At the DFT (r2SCAN) level, a Ga atom (with a share of the trapped electrons; neighbours O at 1.82, 1.85 and 1.87 Å; nearest metal In at 2.62 Å; 1.87 Å from the defect) at an O vacancy (charge 0; the missing O was bonded to 2 In and 1 Ga; nearest metals Ga at 1.9 Å, In at 1.9 Å, In at 2.4 Å, Zn at 3.3 Å and Zn at 3.4 Å) in amorphous InGaZnO4 with a low mass density of 4.75 g cm⁻³ (remark: a learned potential made the glass; the structure isn't a minimum in HSE06) shows a gain of s electrons in the atom's sphere (relative to the same atom without the defect) of 0.06.